DFT results

hexagonal iridium silicide Ir2Si3(0001) slab in No. 194; r2SCAN meta-GGA; E_vac − E_F 4.67 eV
Mg2CoV2O8 in Cmce; Boltzmann equation in r2SCAN+U (remark: without scattering by spins); lattice thermal conductivity anisotropy κ_max/κ_min at 300 K (r2SCAN+U, BTE) 1.17; r2SCAN+U BTE phonon thermal conductivity κ_ph in the direction of poorest heat conduction at 300 K 7.14 W/(m·K); Tr(κ_ph)/3 at 300 K from the phonon Boltzmann equation at the r2SCAN+U level 7.93 W/(m·K); mean phonon thermal conductivity κ_ph at 300 K and 20 nm grain size calculated using r2SCAN with a Hubbard U correction 3.24 W/(m·K)